With VASP (PBE), we obtain for a 10 µm, 6×10¹⁵ cm⁻³ doped 2H-BP drift layer a breakdown voltage of 376 V, a peak field at breakdown of 0.951 MV/cm, a field at which electrons ionise 10⁴ times per cm of 1.13 MV/cm and an electrons' drift velocity at breakdown of 1.04 10⁷ cm/s.

Calculations on 38%-Al AlGaN with Si doping of 10^17.9/cm³ at a growth temperature of 1300 °C and a relative chemical potential Δμ(N) of −1 eV with HSE (32% exact exchange) defect energies with charge neutrality yield a log10 of the free electrons per cm³ of 17.73, a log10 of the cation vacancies per cm³, bound ones included of 10.37 and a supersaturation of the donor of -0.548 eV.

With r2SCAN, we obtain for ordered PrIn0.5Ga0.5O3 (R-3, #148) an energy of formation of -2.8 eV per atom.

With r2SCAN, we obtain for lanthanum dioxymonocyanamide (La$_{2}$O$_{2}$(CN$_{2}$)) (Fmmm) a computed band gap of 2.6 eV.